Computed values

Ba<sub>6</sub>Au<sub>3</sub>Sb<sub>2</sub>As (Immm) by MGGAC (remark: doubtful) => average electron effective mass 0.21 mₑ
Sr<sub>2</sub>ZrSnO<sub>6</sub> (P2<sub>1</sub>/c) by r2SCAN+D3(BJ)-ATM => average electron effective mass 0.59 mₑ
NaAgBi<sub>2</sub>W<sub>4</sub>O<sub>16</sub> (Cm) by r2SCAN meta-GGA (remark: doubtful) => average electron effective mass 1.49 mₑ
LiCrBr<sub>4</sub> (P2/m) by PBEsol+SOC => average electron effective mass 1.06 mₑ